## organosilicate glass (SiCOH) with CH3/Si = 1 (Si₂₂C₂₂O₃₃H₆₆ model), reaction Si-O + H2S → Si-SH + H-O of one molecule with one Si-O bond, one representative site, d(Si–O) = 1.63 Å, ∠Si–O–Si = 133°, attacked Si bound to 3 O + 1 C, leaving O to 2 Si
transition-state theory on r2SCAN+rVV10 results
remark: not checked against measurements; the glass is a bond-switching model; rough, as the saddle's unstable mode wasn't resolved; no tunnelling or back reaction
log10 of the prefactor in s⁻¹ (including the zero-point term, 25 °C): 11.6
log10 of the rate constant in s⁻¹ (once the molecule is beside the bond, 400 °C): -1.4
log10 of the rate per bond in s⁻¹ (in equilibrium with the gas at 1 bar, 400 °C): -9.2
log10 of the prefactor in s⁻¹ (including the zero-point term, 400 °C): 11.7
log10 of the rate constant in s⁻¹ (once the molecule is beside the bond, 900 °C): 4.2
log10 of the rate per bond in s⁻¹ (in equilibrium with the gas at 1 bar, 900 °C): -3.2

## organosilicate glass (SiCOH) with CH2 as a quarter of its bridges (modelled as Si32C16O48H32), reaction Si-O + CH3OH → Si-OCH3 + H-O of one molecule with one Si-O bond, at one 1.62 Å bond picked as typical, with the attacked Si bonded to 3 O and 1 C, and the leaving O to 2 Si at an angle of 143° to the bond
transition-state theory on r2SCAN+rVV10 results
remark: not checked against measurements; the glass is a bond-switching model; rough, as the saddle's unstable mode wasn't resolved; a higher saddle may lie on the way; no tunnelling or back reaction
log10 of the prefactor in s⁻¹ (including the zero-point term, 900 °C): 10.3

## hydrogenated amorphous silicon-carbon alloy (a-SiC:H) with 42 at.% H (model composition Si₄₀C₄₄H₆₀), reaction Si-Si + CH3OH → Si-OCH3 + H-Si of one molecule with one Si-Si bond, single Si–Si bond (2.39 Å) chosen for a low TS energy, attacked Si with 2 C and 2 Si neighbours, leaving Si with 1 H, 2 C and 1 Si neighbours at angles of 98°, 116° and 116° to the bond
transition-state theory on r2SCAN+rVV10 results
remark: not checked against measurements; the glass is a bond-switching model; no tunnelling or back reaction
log10 of the prefactor in s⁻¹ (including the zero-point term, 900 °C): 12.8

## a-LaAlO₃, reaction Al-O + H2 → Al-H + H-O of one molecule with one Al-O bond, single site picked for low TS energy, d(Al–O) = 1.78 Å, attacked Al coordination 4 O, leaving O coordination 3 Al + 1 La, angles to the bond at that O = 91°, 92°, 175°
transition-state theory on r2SCAN+rVV10 results
remark: not checked against measurements; a learned potential made the glass; the attacked bond doesn't fully break; no tunnelling or back reaction
log10 of the prefactor in s⁻¹ (including the zero-point term, 25 °C): 12.2
log10 of the prefactor in s⁻¹ (including the zero-point term, 400 °C): 12.0
log10 of the prefactor in s⁻¹ (including the zero-point term, 900 °C): 11.8